Simulation summary

ordered Ga0.5Al0.5N (Cm) | PBEsol | hole mass (harmonic mean over directions) 0.655 m_e
CsPbIClBr (Pmmm), +4.5% shear strain between [010] and [100] | PBE | hole mass (harmonic mean over directions) 0.185 m_e | energy relative to the unstrained cell 1.730 meV/atom | shear stress 0.277 GPa
ordered Zr1.5Hf1.5N4 (R-3m) | WC | hole mass (harmonic mean over directions) 0.596 m_e
ScGe2SbSe5 (P3m1) | rev-vdW-DF2 | hole mass (harmonic mean over directions) 0.461 m_e
Li4Y3GaSe8 (R3m) | PBEsol (remark: doubtful) | hole mass (harmonic mean over directions) 1.301 m_e
MgPbO2 (P4mm) | LDA (remark: doubtful) | hole mass (harmonic mean over directions) 1.069 m_e
ZnS (zinc sulphide) (P63mc), +3% biaxial strain in the (0001) plane, other dimensions held | PBEsol | hole mass (harmonic mean over directions) 0.360 m_e | energy relative to the unstrained cell 17.79 meV/atom | mean in-plane stress, positive in tension 4.955 GPa; vs observed: unstrained ZnS (phase not stated): hole mass 0.59 m_e
GaSe (gallium selenide), freestanding sheet, on the lattice of GaS | RPBE | hole mass (harmonic mean over directions) 0.256 m_e
LaYAl2O6 (Imm2) | r2SCAN+D3(BJ) (remark: doubtful) | hole mass (harmonic mean over directions) 1.067 m_e
NaBiTi2O6 (bismuth sodium titanate) (P4mm) | PW91 (remark: doubtful) | hole mass (harmonic mean over directions) 1.544 m_e
B2AlAs3 (Imm2) | AM05 | hole mass (harmonic mean over directions) 0.243 m_e
O3-NaScO2 | AM05 | hole mass (harmonic mean over directions) 0.971 m_e
Al2GaAs3 (I-4m2), +3% biaxial strain in the (110) plane | SCAN | hole mass (harmonic mean over directions) 0.181 m_e | energy relative to the unstrained cell 15.02 meV/atom | mean in-plane stress, positive in tension 3.350 GPa
Pb2HfSnO6 (Pmm2) | PBEsol (remark: doubtful) | hole mass (harmonic mean over directions) 0.680 m_e
ordered CdSn0.5Ge0.5O3 (R3) | LDA (remark: doubtful) | hole mass (harmonic mean over directions) 2.398 m_e
Mg5Se2Te3 (R-3m) | LDA | hole mass (harmonic mean over directions) 0.349 m_e